First-principles data

At the r2SCAN+rVV10 level, Br6Cu2Hf (space group R-3, rhombohedral) shows a density of states effective mass for electrons of 2.1 mₑ, a conduction band effective density of states N_c at room temperature of 7.4e+19 per cm³, a ΔE to next CB of 0.41 eV, a m_h* of 1.6 mₑ, a hole density-of-states effective mass of 5.0 mₑ and a VB effective density of states at room temperature of 2.8e+20 per cm³.
At the r²SCAN level, NaLi2PS4 (space group I-42m) shows a density of states effective mass for electrons of 0.63 mₑ, a conduction band effective density of states N_c at room temperature of 1.3e+19 per cm³, a ΔE to next CB of 1.54 eV, a m_h* of 2.4 mₑ, a hole density-of-states effective mass of 2.9 mₑ and a VB effective density of states at room temperature of 1.3e+20 per cm³.
At the r²SCAN level, BaK2Nb2O7 (space group I4/mmm, tetragonal) shows a density of states effective mass for electrons of 1.2 mₑ, a conduction band effective density of states N_c at room temperature of 3.4e+19 per cm³, a ΔE to next CB of 0.05 eV, a m_h* of 3.7 mₑ, a hole density-of-states effective mass of 5.6 mₑ and a VB effective density of states at room temperature of 3.3e+20 per cm³.
At the r²SCAN level, CeCoH8Li2 (space group P-3m1, trigonal) shows a density of states effective mass for electrons of 1.1 mₑ, a conduction band effective density of states N_c at room temperature of 3.1e+19 per cm³, an energy offset of the next same-spin conduction band of 0.30 eV, a separation between E_c↑ and E_c↓ of 0.05 eV, a m_h* of 31 mₑ and a hole density-of-states effective mass of 22 mₑ.
At the r²SCAN level, Mg2Nb2O7 (space group C2/m, monoclinic) shows a density of states effective mass for electrons of 2.5 mₑ, a conduction band effective density of states N_c at room temperature of 9.7e+19 per cm³, a ΔE to next CB of 0.54 eV, a m_h* of 1.7 mₑ, a hole density-of-states effective mass of 2.0 mₑ and a VB effective density of states at room temperature of 7.1e+19 per cm³.
According to r²SCAN, Ba2AgSbO6 (space group I4/m) has a density of states effective mass for electrons of 11 mₑ, a conduction band effective density of states N_c at room temperature of 8.9e+20 per cm³, a ΔE to next CB of 4.15 eV, a m_h* of 3.5 mₑ, a hole density-of-states effective mass of 10 mₑ and a VB effective density of states at room temperature of 8.3e+20 per cm³.
At the r²SCAN level, AgCuS (space group Pnma) shows a density of states effective mass for electrons of 1.4 mₑ, a conduction band effective density of states N_c at room temperature of 4.4e+19 per cm³, a ΔE to next CB of 0.67 eV, a m_h* of 0.66 mₑ, a hole density-of-states effective mass of 1.1 mₑ and a VB effective density of states at room temperature of 2.7e+19 per cm³.
According to r2SCAN+rVV10, Cu3Po2Se2Ta (space group Cmm2, orthorhombic) has a density of states effective mass for electrons of 1.3 mₑ, a conduction band effective density of states N_c at room temperature of 3.7e+19 per cm³, a ΔE to next CB of 0.47 eV, a m_h* of 0.43 mₑ, a hole density-of-states effective mass of 0.46 mₑ and a VB effective density of states at room temperature of 7.7e+18 per cm³.